At the r2SCAN with semicore states level, a Ga atom (bonded to 5 O at 1.89 to 2.06 Å) in amorphous In-Ga-Zn oxide (In:Ga:Zn = 1:2:1) (defect-free, quenched sample 8) (remark: such values missed their lab check; a learned potential made the glass) shows a ⁷¹Ga quadrupolar coupling constant C_Q of 9.4 MHz. At the PBEsol on HSE06 geometries level, a hydrogen–nitrogen defect pair (H$_\text{i}$–N$_\text{O}$) in A-La$_{2}$O$_{3}$ (q = +1, S = 1/2, 6-fold coordinated O site with a mean La–O distance of 2.73 Å, approximate C1 symmetry) (remark: this charge is never the stable one; another electronic state than HSE06's) shows a N↑ − N↓ summed over all H atoms of 0.05 electrons, a N↑ − N↓ summed over all La atoms of 0.03 electrons, a N↑ − N↓ summed over all N atoms of 0.62 electrons and a N↑ − N↓ summed over all O atoms of 0.30 electrons. At the r2SCAN meta-GGA level, a chlorine–carbon defect pair (Cl$_\text{O}$–C$_\text{O}$) in monoclinic ZrO$_{2}$ (charge state +3, at the O site coordinated by 3 Zr at 2.05–2.16 Å) (remark: such values missed their lab check, which had only other elements) shows a Zr 3d initial-state CLS (binding-energy scale, perfect-crystal reference) of one atom at a distance of 1.9 Å from the defect centre of 0.55 eV, a Zr 3d initial-state CLS (binding-energy scale, perfect-crystal reference) of one atom at a distance of 2.3 Å from the defect centre of 0.78 eV, a Zr 3d initial-state CLS (binding-energy scale, perfect-crystal reference) of one atom at a distance of 2.6 Å from the defect centre of 0.28 eV, a Zr 3d initial-state CLS (binding-energy scale, perfect-crystal reference) of one atom at a distance of 3.4 Å from the defect centre of 0.75 eV, a Zr 3d initial-state CLS (binding-energy scale, perfect-crystal reference) of one atom at a distance of 3.8 Å from the defect centre of 0.30 eV and a Zr 3d initial-state CLS (binding-energy scale, perfect-crystal reference) of one atom at a distance of 4.4 Å from the defect centre of 0.58 eV. According to DD-r2SCAN, a mercury-on-titanium substitution (Hg$_\text{Ti}$) in rutile (TiO$_{2}$) (spin magnetic moments of 1 and 0 μB in charge states -1 and -2, respectively) (remark: one charge is never the lowest (negative U); depends on the cell's size; such values missed their lab check) has a 0 K emission peak width (FWHM) for capture of a CBM electron by the -1 charge state of 0.50 eV. According to r2SCAN with semicore states, an O atom (bonded to 3 In and 2 Zn at 2.09 to 2.48 Å) in amorphous In-Ga-Zn-O (In:Ga:Zn = 3:2:1) (non-defective cell, melt-quench realization 5) (remark: such values missed their lab check; a learned potential made the glass) has a NQCC C_Q for ¹⁷O of -2.87 MHz. At the optB88-vdW//rev-vdW-DF2 level, the decomposition of surface-bound CHCHCCHCHCHCCH to surface-bound CHCHCCHCHCHCC and hydrogen adatom on Rh(100) (remark: the same calculation in rev-vdW-DF2 missed its lab check) shows an activation barrier relative to the adsorbed reactant of 0.91 eV. According to HSE06 on r2SCAN+rVV10 geometries, polar orthorhombic (Pca21) HfO2 with Gd on 12.5% of the cation sites and compensating vacancies on 3.12% of the O sites ((111) film at -2% biaxial strain, one quasi-random Hf28Gd4O62 cell, lowest unconstrained path found for polarization reversal in 32 formula units) (remark: not checked against measurements) has a ferroelectric switching barrier of 51.3 meV per formula unit. According to r2SCAN on HSE06 geometries, Hf on Ge's site next to N on O's site in α-quartz GeO2 (P3121) (charge +1, spin 1, about C1 symmetry, nucleus: O with 1 Ge at 1.73 Å and 1 Hf at 1.92 Å, 2.82 Å from the atom with the most spin) has a ¹⁷O quadrupolar coupling constant C$_{Q}$ of -4.68 MHz and a N↑ − N↓ in the atom's Voronoi cell of 0.028 electrons. According to harmonic transition-state theory on optB88-vdW//rev-vdW-DF2, the reaction Ni(tmeda)Cl2* → Ni(CH3N(CH2)CH2CH2N(CH3)CH3)Cl2* + H* on Al/Ni-terminated NiAl(110) precovered with 21.9 Ni per nm² (1.64 nm² cell, tmeda: tetramethylethylenediamine) (remark: the same calculation in rev-vdW-DF2 missed its lab check on clean surfaces' barriers; the program warned about an electronic state; may be too fast, as any rise to the separated fragments isn't counted) has a log10 of the reaction probability per gas-surface collision at 300 °C of 0.0. At the PBEsol on rescaled r2SCAN geometries level, one bromine atom introduced into the amorphous TaN structure (no ZPVE, mean of per-cell values) (remark: not checked against measurements; a saddle's energy may be too low, if the glass itself settled; a site's energy may be too low, if the glass itself settled; a most stable site has a host atom moved to another place, and a lower one may have been missed; a cell of the glass isn't fully settled; the settled glass's own saddles weren't calculated, which makes the barrier unsure; for H in metallic glasses such barriers are mostly above the measured ones; a learned potential made the glass) shows an energy barrier to diffusion E$_{diff}$ of 5.08 eV. According to r2SCAN-D4/SMD//B3LYP-D4, the Ga-O bond-breaking step in the aqueous H$_{3}$PO$_{4}$ etching of In, Ga, Zn or Sn oxide (e.g. IGZO or ITO, modeled by the Ga(OH)$_{2}$(H$_{2}$O)-OZn(OH)(H$_{2}$O)$_{2}$ cluster) (3 more waters included explicitly, 1 mol dm⁻³ etchant, proceeds directly with no adduct) (remark: this method missed its lab check; includes the metal's uptake of water; the metal may hold too few waters; forms with a further bridge, which can be much lower, were left out) has a reactant-complex free energy at 25 °C, referenced to the free reactants of -65.2 kJ mol⁻¹, a transition-state Gibbs energy measured from the separated reactants, for formation of one Ga-O bond, breaking of another and transfer of H, 25 °C of -30.3 kJ mol⁻¹ and a free energy of the product complex with respect to the isolated reactants at 25 °C of -72.1 kJ mol⁻¹. According to ωB97M-V//ωB97X-D3(BJ), a ligand-transfer intermediate in the gas-phase reaction GaHF$_{2}$ + BH$_{3}$ → GaH$_{2}$F + BH$_{2}$F (total spin 0, having both the existing and the new bonds) (remark: not checked against measurements) has an enthalpy minus the summed enthalpies of the isolated reactants, all at 298 K of -98.6 kJ mol⁻¹.